{"compound": "Li2VO2(AsO4)", "space_group": "Pna21", "method": "r²SCAN+U", "Li capacity of the first oxidation step [mAh/g]": 114, "theoretical Li capacity of the first reduction plateau [mAh/g]": 57}
{"compound": "Li7NbO6", "space_group": "#146", "method": "r²SCAN", "Li capacity of the first oxidation step [mAh/g]": 169, "theoretical Li capacity of the first reduction plateau [mAh/g]": 226}